First-principles data

| Compound | Space group | Theory | Result |
|---|---|---|---|
| CeB₂C | R3̄m | DFT (r2SCAN) | Ce-5d N(EF) per eV per Ce atom 0.23; Ce-4f N(EF) per eV per Ce atom 1.64; B-2p N(EF) per eV per B atom 0.076; C-2p N(EF) per eV per C atom 0.088 |
| MgRh₂Sb | Fm3̄m | DFT (r2SCAN) | Rh-4d N(EF) per eV per Rh atom 0.70; Sb-5s N(EF) per eV per Sb atom 0.12; Sb-5p N(EF) per eV per Sb atom 0.38 |
| BaZnGa₂Si | Imm2 | DFT (r2SCAN) | Ba-5d N(EF) per eV per Ba atom 0.16; Zn-3d N(EF) per eV per Zn atom 0.008; Ga-4s N(EF) per eV per Ga atom 0.038; Ga-4p N(EF) per eV per Ga atom 0.20; Si-3p N(EF) per eV per Si atom 0.20 |
| Ta₅Ga₂Sb | Fmmm | DFT (r2SCAN) | Ta-5d N(EF) per eV per Ta atom 0.71; Ga-4s N(EF) per eV per Ga atom 0.011; Ga-4p N(EF) per eV per Ga atom 0.13; Sb-5s N(EF) per eV per Sb atom 0.017; Sb-5p N(EF) per eV per Sb atom 0.076 |
| Rb₃Li₂HgF₈ | P3̄m1 | DFT (r2SCAN) | Hg-5d N(EF) per eV per Hg atom 1.69; F-2p N(EF) per eV per F atom 0.83 |
| tantalum diantimonide (TaSb₂) | I4/mcm | DFT (r2SCAN) | Ta-5d N(EF) per eV per Ta atom 1.01; Sb-5s N(EF) per eV per Sb atom 0.044; Sb-5p N(EF) per eV per Sb atom 0.23 |
| ZrNbAs | Pmmn | DFT (r2SCAN) | Zr-4d N(EF) per eV per Zr atom 0.75; Nb-4d N(EF) per eV per Nb atom 0.61; As-4s N(EF) per eV per As atom 0.012; As-4p N(EF) per eV per As atom 0.098 |
| MgZn6Ga8 | R-3 | DFT (r2SCAN) | Zn-3d N(EF) per eV per Zn atom 0.012; Ga-4s N(EF) per eV per Ga atom 0.096; Ga-4p N(EF) per eV per Ga atom 0.34 |
| Y₃PtGa₃ | C2/m | DFT (r2SCAN) | Y-4d N(EF) per eV per Y atom 0.64; Pt-5d N(EF) per eV per Pt atom 0.21; Ga-4s N(EF) per eV per Ga atom 0.016; Ga-4p N(EF) per eV per Ga atom 0.30 |
| RhPd₃Cu₂ | P4/mmm | DFT (r2SCAN) | Rh-4d N(EF) per eV per Rh atom 1.06; Pd-4d N(EF) per eV per Pd atom 0.48; Cu-3d N(EF) per eV per Cu atom 0.21 |
| ordered SrAuSb₀.₅P₀.₅ | P6̄m2 | r2SCAN+rVV10 | Sr-4d N(EF) per eV per Sr atom 0.035; Au-5d N(EF) per eV per Au atom 0.024; Sb-5s N(EF) per eV per Sb atom 0.002; Sb-5p N(EF) per eV per Sb atom 0.12; P-3p N(EF) per eV per P atom 0.059 |
| HoCoSn | Pnma | DFT (r2SCAN) | Ho-5d N(EF) per eV per Ho atom 0.54; Co-3d N(EF) per eV per Co atom 0.72; Sn-5s N(EF) per eV per Sn atom 0.010; Sn-5p N(EF) per eV per Sn atom 0.19 |
| Cr₈Fe | I4/mmm | DFT (r2SCAN) | Cr-3d N(EF) per eV per Cr atom 0.041; Fe-3d N(EF) per eV per Fe atom 0.60 |
| LaZrNi₂ | P4/mmm | DFT (r2SCAN) | La-5d N(EF) per eV per La atom 1.04; La-4f N(EF) per eV per La atom 0.13; Zr-4d N(EF) per eV per Zr atom 0.82; Ni-3d N(EF) per eV per Ni atom 0.45 |
| Ru₂Rh | Cm | DFT (r2SCAN) | Ru-4d N(EF) per eV per Ru atom 0.82; Rh-4d N(EF) per eV per Rh atom 0.75 |
| ordered Ca₃Mg₀.₅Zn₀.₅ | I4/mmm | DFT (r2SCAN) | Ca-3d N(EF) per eV per Ca atom 0.82; Zn-3d N(EF) per eV per Zn atom 0.005 |